Calculated properties

Q: What does ωB97X-D3(BJ) give for gaseous GeHMe3⁺ (doublet, cation of: trimethylgermane)?
A: The minimum Hirshfeld spin population on a single methyl ligand is 0.04 and the highest spin population of a single coordinated methyl group from Hirshfeld analysis is 0.70.